PBEsol+D3(BJ) gives N2IBrCl2 (P-1) (remark: doubtful: it includes the strain energy of another functional's geometry) a mixing enthalpy with respect to P-1 NBrCl and P-1 NICl of 0.799 meV per atom.